Crystal; Space group; Theory; Result
Ni3RuPt12; P4/mmm; r²SCAN; "magnetic polarization J 0.42 T; spin polarization P at the Fermi energy -32 %"
Rb2La2PuO6; C2/m; r2SCAN+U; magnetic polarization J 0.20 T
nickel rhodium selenide Ni₅RhSe₈; F4̄3m; r²SCAN; "magnetic polarization J 0.024 T; spin polarization P at the Fermi energy 26 %"
Ca₃V₂O₃S₄; P6₃; r²SCAN; magnetic polarization J 0.11 T
V2FeNi; P4/mmm; r²SCAN; "magnetic polarization J 0.42 T; spin polarization P at the Fermi energy 20 %"
V₂CoNiIr₂Al₂; P4̄m2; r²SCAN; "magnetic polarization J 0.46 T; spin polarization P at the Fermi energy 32 %"
TlPbVCl6; P312; r2SCAN+U+rVV10; magnetic polarization J 0.086 T
SrNp2N4; I41/amd; r²SCAN; magnetic polarization J 0.38 T